Calculated properties

a 4-atom platinum nucleus on the surface of monolayer WSe2 (unreacted with the surface) was studied in HSE06+D3(BJ)//r²SCAN+rVV10 (remark: the same calculation in r2SCAN+rVV10 missed its lab check), where its energy of the heaped or upright form less the flat-lying form equals -1.53 eV.

Within rev-vdW-DF2 on r²SCAN+rVV10 geometries, one Ne atom in Si4O5N2 in non-crystalline form (remark: not checked against measurements; a learned potential made the glass; in some cells the top is approximate, as no saddle converged, or the barrier is only a lower bound for its path) is found to have a barrier to permeation (highest point of the easiest path through the glass, relative to the free gas, median over 5 cells) of 0.80 eV and a barrier to diffusion (highest point of the easiest path through the glass, relative to the lowest site, median over 5 cells) of 0.90 eV.

the N dopant at the O site of amorphous Ga-Zn-O with cation ratio Ga:Zn = 1:5 (at an O site originally bonded to Ga at 1.87 Å, Zn at 2.02 Å, Zn at 2.03 Å, Zn at 2.12 Å) was studied in r²SCAN (remark: a learned potential made the glass; not checked against measurements, and a related check on crystals missed; a single hole may be bound too weakly; one site in one model), where its transition level below conduction band (+1/0) equals 1.26 eV, its transition level below conduction band (0/-1) equals 0.64 eV, its transition level above valence band (+1/0) equals 0.04 eV and its transition level above valence band (0/-1) equals 0.66 eV.

Dicarbonyl(methylcyclopentadienyl)(nitrosyl)molybdenum adsorbed on a full inhibitor layer of acetylacetone (enol) (bound by Hacac + NH2* → C5H7O2* + NH3; 3.4 per nm²), less one molecule per cell, on a-Si3N4 surface bearing 4.3 NH2 groups and 4.3 NH groups per nm² (1.16 nm² cell, gas at 10 Pa) was studied in transition-state theory on HSE06-D3(BJ)//r²SCAN+rVV10 (remark: not checked against measurements; one patch of a glass that a learned potential made; the slab has a lower form; with estimated vibrations), where its log10 of the equilibrium fractional coverage by the intact molecule, ignoring reactions (250 °C) equals -6.7.

coherently strained W on Zr(0001) was studied in r²SCAN+rVV10 (remark: this method missed its lab check on wetting; the slab's magnetism may be an artefact), where its energy per atom to add monolayer 1 from the unstrained bulk metal (negative if it wets) equals 1.98 eV, its energy per atom to add monolayer 2 from the unstrained bulk metal equals 0.22 eV, its energy per atom to add monolayer 3 from the unstrained bulk metal equals 1.11 eV, its change in surface energy from the first monolayer, against the bulk metal equals 3.51 J/m², its binding energy per atom of the first monolayer against free atoms (positive if bound) equals 6.37 eV and its energy per atom to bury the first monolayer under the substrate's top layer equals -1.16 eV.

Within r²SCAN, monoclinic (P21/c) HfO2 with Zr on 25% of the cation sites (stress-free, one quasi-random Hf24Zr8O64 cell) is found to have a mean static permittivity (at fixed strain) of 18.2, a lowest principal static permittivity (at fixed strain) of 15.0, a middle principal static permittivity (at fixed strain) of 18.9 and a highest principal static permittivity (at fixed strain) of 20.8.

the reaction SiCl3I* → SiCl3* + I* on Ru/Si-terminated CsCl-type RuSi(110) was studied in optB88-vdW//rev-vdW-DF2 (remark: not checked against measurements), where its reaction energy (each species adsorbed separately) equals -1.66 eV.

atomic I surface species on the Si-terminated (10-12) face of TaSi2 was studied in optB88-vdW//rev-vdW-DF2 (remark: the same calculation in rev-vdW-DF2 missed its lab check; the surface itself rearranges), where its adsorption energy (negative if bound) equals -2.75 eV and its formation energy (against HI(g) and H2(g)) equals -1.67 eV.

Within HSE06, a B-for-Ge substitution next to a missing Si atom (B_{Ge}–v_{Si}) in zincblende Si0.5Ge0.5 (an ordered alloy, charge -1, spin 1, about C3v symmetry, nucleus: Ge with 4 Si at 2.40 to 2.42 Å, 4.09 Å from the atom with the most spin, mean of 6 alike) (remark: the ground state is unsure; the isotropic part lacks core polarization) is found to have an isotropic ⁷³Ge hyperfine coupling a of -5.13 MHz and an axial ⁷³Ge hyperfine coupling b (A∥ = a + 2b) of -0.94 MHz.

A free-standing (111) slab, 0.73 nm thick, of cubic AlCo in Pm-3m, #221 (9 atomic layers, both faces Al-terminated) was studied in PBEsol, where its relaxed interlayer spacing (layers 1 and 2 from the top) equals 0.860 Å, its relaxed interlayer spacing (layers 2 and 3 from the top) equals 0.666 Å and its relaxed interlayer spacing (layers 3 and 4 from the top) equals 0.925 Å.

Within r²SCAN with HSE06 band edges, a Ni-for-Pb substitution (Ni_{Pb}) in tetragonal O3PbTi in P4mm, #99 (remark: less sure for a partly filled d or f shell; the host's gap is unsure; this method missed its lab check) is found to have a transition level above valence band (0/-1) of 2.18 eV and a transition level below conduction band (0/-1) of 0.88 eV.

Within HSE06 ΔSCF on r²SCAN geometries, a Ga atom (neighbours O at 1.82, 1.88, 1.90 and 1.94 Å; nearest metal Zn at 3.00 Å) in amorphous indium gallium zinc oxide with an atomic ratio of In:Ga:Zn = 2:1:1 (defect-free, quenched sample 2) (remark: not checked against measurements; a learned potential made the glass) is found to have a core-level Ga 2p binding-energy shift (relative to its element's mean in the defect-free film) of -0.34 eV.

Within r²SCAN, a Si(001)/SiO2/Hf0.5Zr0.5O2 stack on the silicon substrate (interface 1, the upper (001) face of Si against SiO2) (remark: one small model of the interface; the same calculation in HSE06 missed its lab check) is found to have a valence band offset (VBM of Si less that of amorphous SiO2) of 3.37 eV and a conduction band offset (CBM of amorphous SiO2 less that of Si) of 2.23 eV.

Within harmonic free energies on r²SCAN+rVV10//rev-vdW-DF2, NH3(ads) on Ru(10-15) (1.35 nm² cell) (remark: rough, and ignores reactions) is found to have an equilibrium coverage (200 °C, under 10 Pa of NH3) of 3.0 per nm², an equilibrium coverage (300 °C, under 10 Pa of NH3) of 0.7 per nm² and an equilibrium coverage (400 °C, under 10 Pa of NH3) of 0.0 per nm².

Within ωB97M-V//ωB97X-D3(BJ), the gas-phase dissociation MoO(NMe2)2⁺ → MoO(NMe2) + NMe2⁺ (remark: not checked against measurements; a ground state's spin is unsure; the ion is taken intact, though it has a lower isomer) is found to have a dissociation energy at 0 K of 5.76 eV.

Within self-consistent HSE06 on r²SCAN+rVV10 geometries, a zero-bias junction of FE ZrO2(001) (Pca2_1) with N-terminated MoN(0001) on both sides (8 cation planes thick, NiAs-type MoN strained to fit the film, abrupt single-domain model, polarization counted from cubic fluorite) (remark: the same calculation in HSE06 missed its lab check; the electrode is strained by up to 7.6%; an electrode reconstructed; a hybrid is unreliable in the metal) is found to have an electron barrier (interface that the polarization points away from) of 2.04 eV, an electron barrier (interface that the polarization points toward) of 3.84 eV, a hole barrier (interface that the polarization points away from) of 3.52 eV and a hole barrier (interface that the polarization points toward) of 1.72 eV.

Within PBE0-D3(BJ), gaseous GeCl(NMe2)3 is found to have a dipole moment of 2.05 D, a HOMO energy of -6.29 eV, a computed HOMO-LUMO gap of 6.02 eV, a zero-point energy of 653.2 kJ/mol, a standard entropy at 298 K of 541 J/(mol K) and a harmonic wavenumber of the strongest infrared band of 2971 cm-1.

Within PBEsol on HSE06 geometries, an O vacancy (charge +1; spin moment 1 μB; 3.1 Å into the amorphous ZrO2 from the interface; nearest its centre are Zr at 2.4 Å, Zr at 2.4 Å and O at 2.5 Å) in a stack of ZrO2 on Al2O3 (both amorphous) (remark: atoms' shifts narrowly missed their lab check; one small model of the interface; includes a wider rearrangement of the stack) is found to have an initial-state Zr 3d binding-energy shift caused by the defect (one atom 2.4 Å from the defect's centre, the lower in value of 2 sorts there) of -0.11 eV, an initial-state Zr 3d binding-energy shift caused by the defect (one atom 2.4 Å from the defect's centre, the higher in value of 2 sorts there) of 0.20 eV, an initial-state O 1s binding-energy shift caused by the defect (one atom 2.5 Å from the defect's centre) of 0.25 eV, an initial-state O 1s binding-energy shift caused by the defect (one atom 2.6 Å from the defect's centre) of 0.04 eV, an initial-state O 1s binding-energy shift caused by the defect (one atom 2.8 Å from the defect's centre) of 0.01 eV and an initial-state O 1s binding-energy shift caused by the defect (one atom 2.9 Å from the defect's centre) of 0.55 eV.

The reaction O-H* + SiCl4 → O-SiCl3* + HCl (first ligand exchange) on a-InGaZnO4 at a surface coverage of 6.9 OH/nm² (1.16 nm² cell) was studied in r²SCAN+rVV10 (remark: one patch of a glass that a learned potential made), where its highest occupied level of the slab (after the step, with any gaseous product gone, relative to vacuum) equals -6.06 eV, its lowest unoccupied level of the slab (after the step, with any gaseous product gone, relative to vacuum) equals -4.24 eV and its change in the cell's outward dipole (after the step, with any gaseous product gone, from the surface before the step) equals -0.17 e Å.

SiH2I adsorbed on Si-terminated PtSi(011) (axes b < a < c) precovered with 3.8 CH2CHCH2 per nm² (1.58 nm² cell) was studied in RPBE//rev-vdW-DF2 (remark: the same calculation in rev-vdW-DF2 missed its lab check on clean surfaces), where its formation energy (against SiH4(g), HI(g) and H2(g)) equals -0.48 eV and its change in adsorption energy from the clean surface (positive if weaker) equals 0.75 eV.

the gas-phase addition reaction of WOCl4 with SiH4 giving W(SiH3)(OH)Cl4 was studied in CCSD(T)//ωB97X-D3(BJ) (remark: not checked against measurements; its basis overbinds saddles with such heavy atoms, so the barrier is probably too low), where its activation enthalpy at 298 K (from separated reactants, singlet path) equals 202.4 kJ/mol.

the Σ5 (430)/(100)[001] asymmetric tilt grain boundary in diamond-cubic C was studied in r²SCAN, where its radius of the largest interstitial hole, to the nearest nucleus equals 1.67 Å.

The band of the scissor of CH2 bonded to C and Si (one mode per cell) at the reacting site after the step O-H* + Si(nPr)(OMe)3 → O-Si(nPr)(OMe)2* + MeOH on OH-terminated amorphous SiO2 (4.1 OH nm⁻²) (1.5 nm² cell) was studied in PBEsol (remark: not checked against measurements; one small patch, and a learned potential made the glass; the product may have lower forms; rough, from few k-points), where its infrared intensity (per cell, summed over both in-plane directions) equals 6.7 km/mol.

Within rev-vdW-DF2, BH2N(C(CH3)(NCH3))(CH3) adsorbed on Co(0001) is found to have a shortest bond from adsorbate B to surface Co of 2.05 Å, a shortest bond from adsorbate H to surface Co of 1.71 Å, a shortest bond from adsorbate N to surface Co of 2.02 Å, a B-H bond length within the adsorbate of 1.29 Å, a B-N bond length within the adsorbate of 1.52 Å and a longest N-C bond length within the adsorbate of 1.48 Å.

Within r²SCAN+rVV10//rev-vdW-DF2, cyclo[C(CH3)CH2CH2CHCH]* on Pt(111) (remark: the same calculation in rev-vdW-DF2 missed its lab check) is found to have a formation energy (against CH4(g) and H2(g)) of 4.21 eV.

gaseous Li(O2CH)⁺ (doublet, rearranged, cation of: (formato)lithium) was studied in ωB97X-D3(BJ), where its Hirshfeld charge on the Li atom equals 0.78 e and its Hirshfeld spin population on the Li atom equals 0.00.

Within B2GP-PLYP-D3(BJ)//ωB97X-D3(BJ), dissociative ionization of gas-phase InF(NH2) by electron impact to give In(NH2)⁺ + F + 2e⁻ (remark: not checked against measurements) is found to have a thermochemical threshold energy at 0 K of 10.90 eV.

Within CCSD(T)//ωB97X-D3(BJ), gaseous CF3COOH (name: trifluoroacetic acid) (remark: the ion is at best metastable) is found to have an adiabatic electron affinity of -0.07 eV.

The removal of one surface atom as AlBr3(g) on Al(110) slab, initially bare, with Br surface coverage of 13.3 atoms per square nanometre (0.90 nm² cell) was studied in RPBE//r²SCAN+rVV10 (remark: not checked against measurements; a rebuilt layer, which a real surface needn't reach; an upper bound), where its removal energy (at the easiest site found, with any ligands taken from the surface) equals -0.32 eV.

A Mn interstitial defect (Mn_{i}) in rocksalt MgO was studied in r²SCAN (remark: this charge state isn't settled), where its Bader charge of the Mn atom (defect charge +2) equals 1.04 e.

Within PBEsol on HSE06 geometries, a Ta interstitial defect (Ta_{i}) in monoclinic HfO2 (charge 0, spin 1/2, about C1 symmetry, nucleus: Hf with 7 O at 2.02 to 2.23 Å, 3.35 Å from the atom with the most spin) (remark: hardly checked against measurements for such a metal; the orbital term is left out, and may be large; the isotropic part lacks core polarization) is found to have an isotropic ¹⁷⁷Hf hyperfine coupling a of 9.62 MHz and an axial ¹⁷⁷Hf hyperfine coupling b (A∥ = a + 2b) of 0.23 MHz.

Within r²SCAN with HSE06 band edges, a Re-for-C substitution (Re_{C}) in 4H-CSi in P6_3mc, #186 (on the 2a site with 4 Si neighbours at a mean 1.89 Å) (remark: spin-orbit coupling matters here, and is left out; less sure for a partly filled d or f shell; a charge may not be stable; the host's gap may be too narrow) is found to have a transition level above valence band (+2/+1) of 0.90 eV and a transition level below conduction band (+2/+1) of 2.24 eV.